Computed values

We ran r²SCAN on r²SCAN+rVV10 geometries on a 180° domain wall on the (010) plane of Pca2_1 Hf$_{0.125}$Zr$_{0.875}$O$_2$ (tetragonal pattern flipped at the wall, polar layers unshifted, local structure as in the Pbca phase, one random solid-solution snapshot, N = 168 sites) (remark: not checked against measurements) and found that its domain wall formation energy per unit area is -14 mJ/m².